Simulation summary

r2SCAN predicts that B2 ScCu [Pm-3m] has an absorptive part of the interband relative permittivity at 0.5 eV of 86, an absorptive part of the interband relative permittivity at 0.75 eV of 28, an absorptive part of the interband relative permittivity at 1 eV of 9.9, an absorptive part of the interband relative permittivity at 1.25 eV of 6.6, an absorptive part of the interband relative permittivity at 1.5 eV of 5.7 and an absorptive part of the interband relative permittivity at 2 eV of 6.5.
r2SCAN predicts that YRh4B [P6/mmm] has an absorptive part of the interband relative permittivity at 3 eV of 15 and an absorptive part of the interband relative permittivity at 5 eV of 6.3.